Calculated properties

crystal, case, functional, remark, "log10 of the reaction probability per collision from the gas (300 °C, if the layer doesn't block it)"
decomposition of surface-bound Ru(CH2CHCHCH2)(CO)3 to surface-bound Ru(CH2CHCHCH)(CO)3 and H on Ru(0001) with 7.5 coadsorbed NH per nm², 1.59 nm² surface supercell, harmonic transition-state theory on r2SCAN+rVV10//rev-vdW-DF2, "the same calculation in rev-vdW-DF2 missed its lab check on clean surfaces' barriers; the layer has a lower arrangement that the search missed; may be too fast, as any rise to the separated fragments isn't counted", 0.0